Simulation summary

| formula | system | theory | remark | decadic logarithm of the reactive sticking coefficient at 300 °C in the absence of blocking by the layer |
|---|---|---|---|---|
| reaction Ru(PhEt)(chd)* → Ru(cyclo[C(CHCH3)CHCHCHCHCH])(chd)* + H* on Ru(0001) precovered with 5.0 O per nm² | 1.59 nm² cell, PhEt: ethylbenzene, chd: 1,3-cyclohexadiene | harmonic transition-state theory on r2SCAN+rVV10//rev-vdW-DF2 | the same calculation in rev-vdW-DF2 missed its lab check on clean surfaces' barriers; any barrier to entering the layer is left out; may be too fast, as any rise to the separated fragments isn't counted | 0.0 |
| decomposition of NH3* to NH2* + H* on the (110) surface of molybdenum precovered with ethylbenzene at 1.7 molecules per square nanometer | 1.75 nm² cell, PhEt: ethylbenzene | harmonic transition-state theory on r2SCAN+rVV10//rev-vdW-DF2 | the same calculation in rev-vdW-DF2 missed its lab check on clean surfaces' barriers; the search may have missed a lower arrangement of the layer; any barrier to entering the layer is left out | -0.5 |